DFT results

Q: What does DFT (LDA) give for a neutral selenium monovacancy (V_Se) in trigonal ZrSeTe in P3m1 (relative to the pure elements, supercell of 27 atoms)?
A: The E_form is 3.40 eV.

Task: estimate the DFT-PBE result for a (001) film of PdAg2 (about 9 Å thick ({110} on the underlying cubic axes)).
Answer: DOS at E_F 0.279 states/eV per atom

Task: estimate the DFT-r2SCAN result for the (11-20) surface of InGa4As4Sb in R3m (6.2 Å film).
Answer: EA 4.68 eV

Task: estimate the DFT-r2SCAN result for a gallium-on-tin substitution (Ga_Sn) in monoclinic SnSi3 (tin silicide) in P2_1/m (1 out of 8).
Answer: N(E) within ~0.4 eV of E_F 0.121 states/eV per atom

Q: What does DFT-PBE give for the (010) surface of LaTaO4 in Cmc21 (15.0 Å film)?
A: The calculated energy gap is 3.32 eV.

Task: estimate the MEAM (force field) result for the (110) surface of MnCo3 in Pmmm (6.1 Å film).
Answer: surface energy σ 1.74 J/m2

Q: What does DFT (LDA) give for orthorhombic La2YNbO7 (lanthanum yttrium niobium oxide) in Ama2 (remark: doubtful: the cell and its end members may not have kept one structure)?
A: The ΔE_mix vs. Cmcm La3NbO7 and Cmcm Y3NbO7 is -14.52 meV atom⁻¹.

Q: What does PBE+D3(BJ) give for a sheet of MgCd2Cl6 in P-31m (1 layer)?
A: The m_e* is 0.49 m_0.

Task: estimate the PET-OMat-S (machine-learned potential) result for hexagonal InVC2 (indium vanadium carbide) in P6_3mc (remark: without LO-TO splitting).
Answer: highest phonon wavenumber at q = 0 (without LO–TO splitting) 872 cm^-1

Task: estimate the DFT-PBE result for the (010) surface plane of orthorhombic LiBC5 in Amm2 (15.3 Å thick layer).
Answer: N(E) within ~0.2 eV of E_F 0.014 states/eV per atom

Q: What does HSE06@PBE give for a (110)-oriented film of BaCl2 (barium chloride) (around 10 angstroms thick, outermost barium swapped out for calcium)?
A: The calculated minimum direct band gap is 5.650 eV.

Task: estimate the DFT-PBEsol result for hexagonal CsVBr3 (cesium vanadium bromide) in P6_3/mmc (remark: not the ground state).
Answer: lattice constant a 7.454 angstrom, cell length c 6.385 angstrom, crystal density 4.578 g cm⁻³, nearest-neighbor distance averaged over all atoms 2.826 angstrom and shortest interatomic contact 2.600 angstrom
In the lab, it shows a = 7.56, c = 6.32 Å (CsNiCl3 type).

Task: estimate the vdW-DF-C09 result for the (010) surface plane of orthorhombic ZrGa2 intermetallic in Cmmm (6.5 Å thick layer).
Answer: workfunction 3.81 eV

Q: What does DFT (LDA) give for a neutral tellurium monovacancy (V_Te) in trigonal MoSTe in P-3m1 (-0.8% biaxial strain in the (0001) plane of the ordered structure, 24-atom supercell) (remark: doubtful)?
A: The net spin magnetisation per cell is 0.002 μ_B.

Q: What does DFT-PBEsol give for the (11-20) surface plane of theta-TaN (4.4 Å thick layer)?
A: The workfunction is 4.21 eV.
Experimentally, TaN (phase not stated) has a work function of 4.3 eV (film, approximate, gate metal).

Task: estimate the DFT-PBEsol result for monoclinic Sc3AlInN5 (scandium aluminum indium nitride) in P2/m.
Answer: E_f -1.41 eV atom⁻¹

Q: What does DFT-HSE06 give for the (110) surface plane of zinc-blende GaAs (4.0 Å thick layer)?
A: The calculated energy gap is 2.26 eV.
Experiment gives bulk GaAs (F-43m) a band gap of 1.4 eV (300 K).

Task: estimate the DFT-r2SCAN result for a niobium-on-zirconium substitution (Nb_Zr) in hexagonal ZrWAlC (zirconium tungsten aluminum carbide) in P-6m2 (1 out of 8).
Answer: lattice constant a 3.140 angstrom, cell length c 13.89 angstrom, average distance from the dopant site to its 3 nearest neighbors 2.196 angstrom and relative variation of the volume per atom -1.021 %

Task: estimate the DFT-PBEsol result for the (11-20) surface plane of rhombohedral AlTlSSe in R3m (3.7 Å thick layer).
Answer: nearest-neighbor distance averaged over all atoms 2.535 angstrom, film thickness measured between the outermost atomic centers 2.349 angstrom and shortest interatomic contact 2.280 angstrom

Q: What does DFT-r2SCAN give for hexagonal antiperovskite Ba3NSb in P63/mmc?
A: The atomic volume is 33.3 Å3/atom.

Q: What does DFT-r2SCAN give for cubic InSn intermetallic in Pm-3m (remark: doubtful)?
A: The N(E) within ~0.4 eV of E_F is 0.531 states/eV per atom and the enthalpy of mixing ΔH_mix with respect to pure Im-3m indium and Im-3m tin is 6.618 meV atom⁻¹.

Q: What does PBE+D3(BJ) give for a two-dimensional (2D) nanosheet of rhombohedral BiSbSeTe2 in R3m (3 monolayers)?
A: The nearest-neighbor distance averaged over all atoms is 3.010 angstrom, the out-of-plane distance between the outermost atoms is 26.89 angstrom and the average interlayer spacing is 9.872 angstrom.

Q: What does PBE+D3(BJ) give for a lead-on-indium substitution (Pb_In) in rhombohedral GaInSSe in R3m (1 out of 7)?
A: The calculated maximum gap around the Fermi energy is 0.312 eV and the calculated occupied-unoccupied gap is 0.000 eV.

Q: What does DFT (LDA) give for the (0001) surface plane of quartz (SiO2) in P3_121 (5.5 Å thick layer)?
A: The ionization energy is 8.51 eV.
In experiments on SiO2 (amorphous), the ionisation energy is 9.4 eV.

Q: What does DFT-r2SCAN give for orthorhombic TiMo intermetallic in Cmmm?
A: The N(E) within ~0.2 eV of E_F is 1.118 states/eV per atom and the mean Fermi velocity ⟨v_F⟩ is 4.593 10⁵ m/s.

Q: What does DFT-PBEsol give for rhombohedral TiGa3O6 (titanium gallium oxide) in R3?
A: The N(E) within ~0.4 eV of E_F is 0.327 states/eV per atom, the degree of spin polarisation around E_F is 88.41 % and the maximum local spin moment is 0.587 μ_B.

Task: estimate the PET-OMat-S (machine-learned potential) result for the (001) surface plane of cubic PtSnSe (platinum tin selenide) in P2_13 (9.5 Å thick layer).
Answer: surface energy σ 0.69 J/m2

Task: estimate the DFT-PBE result for a gallium-on-platinum substitution (Ga_Pt) in MnP-type PtSi (1 out of 16) (remark: doubtful).
Answer: energy of substitution 2.67 eV

Q: What does DFT-PBE give for the (11-20) surface plane of trigonal Zn3SSe2 in P3m1 (8.0 Å thick layer)?
A: The surface energy σ is 0.32 J/m2.

Task: estimate the DFT-PBE result for the (100) surface plane of orthorhombic InAlP2 (indium aluminum phosphide) in Pmn2_1 (4.0 Å thick layer) (remark: doubtful: it includes the strain energy of another functional's geometry).
Answer: surface energy σ 0.58 J/m2

Q: What does r2SCAN+D3(BJ) give for a thallium-on-cadmium substitution (Tl_Cd) in tetragonal CdAl2O4 (cadmium aluminum oxide) in I4_1/amd (1 out of 4)?
A: The calculated maximum gap around the Fermi energy is 2.033 eV and the calculated occupied-unoccupied gap is 0.000 eV.

Q: What does DFT-PBEsol give for orthorhombic TiNbGe2 (titanium niobium germanide) in Cmmm?
A: The lattice constant a is 3.610 angstrom, the lattice parameter b is 4.681 angstrom, the cell length c is 7.584 angstrom, the crystal density is 7.412 g cm⁻³, the nearest-neighbor distance averaged over all atoms is 2.599 angstrom and the shortest interatomic contact is 2.579 angstrom.